{"formula": "V_O near the SiO₂/relaxed Si₀.₂₅Ge₀.₇₅(001) interface", "case": "distance to interface 2 = 2.9 Å, in a-SiO₂, Si coordination number 2", "xc": "DFT (r2SCAN)", "remark": "one site in one model; shallow levels aren't counted", "stable charge from the valence band maximum to the conduction band minimum of Si₀.₂₅Ge₀.₇₅ [e]": 0.00}